Computed values

* NiTe2(0001) (P-3m1)/MgBr2(0001) (P-3m1) junction: r2SCAN+rVV10 minimum interfacial distance 4.03 Å, interfacial dipole energy 0.22 eV
* Fm-3m Al(100) on Cmc21 SrBi2Ta2O9(100): r2SCAN+rVV10 minimum interfacial distance 1.80 Å, interfacial dipole energy -0.69 eV
* Pm-3m CoAl(110) on P63/mmc WS2(0001): r2SCAN+rVV10 minimum interfacial distance 2.18 Å, interfacial dipole energy 0.41 eV
* Zr2Se(110) (Pnnm)/KI(100) (Fm-3m) junction: r2SCAN+rVV10 minimum interfacial distance 3.05 Å, interfacial dipole energy 1.58 eV